{"formula": "V₂CSn MAX phase", "sg": "#194", "xc": "PBEsol", "B0 [GPa]": 143}
{"formula": "monoclinic PbSnSSe", "sg": "#10", "case": "neutral Se_Sn defect (next to 4 S and 2 Se), 32-atom host supercell, chemical potentials taken from the elemental phases", "xc": "PBEsol", "remark": "doubtful", "ΔEf [eV]": 2.30}